## monoclinic MnSbO3H [Cc]
r²SCAN+U results
formation energy: -1.54 eV/atom

## rhombohedral Pt2CsS3 [R-3m]
DFT (PBE) results
formation energy: -0.72 eV/atom

## KAuTe2 [Pmmm]
HSEsol results
formation energy: -0.51 eV/atom

## trigonal Cd3La2Cl12 [P-3], non-spin-polarized
r²SCAN+rVV10 results
formation energy: -2.01 eV/atom

## tetragonal Fe3Ba4O8 [I4/mmm]
r²SCAN+U results
formation energy: -2.40 eV/atom

## monoclinic NiFeO5P [C2/c]
HSE06 hybrid DFT results
formation energy: -2.00 eV/atom

## monoclinic SbF5 [C2/m]
r²SCAN+D4 results
formation energy: -2.41 eV/atom

## LaCd2 [P6/mmm]
r2SCAN meta-GGA results
formation energy: -0.42 eV/atom

## hexagonal Sc2H [P-6m2]
DFT (PBE) results
formation energy: -0.32 eV/atom

## tetragonal In2CdSe4 [I-42m]
HSE06+D3 results
formation energy: -0.67 eV/atom

## ThUPdPt5 [P4/mmm]
r2SCAN meta-GGA results
formation energy: -0.97 eV/atom

## hexagonal Co9U3Ge2B4 [P6/mmm]
r2SCAN meta-GGA results
formation energy: -0.32 eV/atom

## hexagonal Sn3PtRh2Zr3 [P-62m]
r2SCAN meta-GGA results
formation energy: -0.80 eV/atom

## rhombohedral Cu2SeS3 [R-3]
DFT (PBE) results
formation energy: -0.08 eV/atom

## tetragonal Ga2Fe [I4/mmm], non-spin-polarized
r2SCAN meta-GGA results
formation energy: 0.18 eV/atom

## cubic NiKCl3 [Pm-3m]
r²SCAN+U+rVV10 results
formation energy: -1.49 eV/atom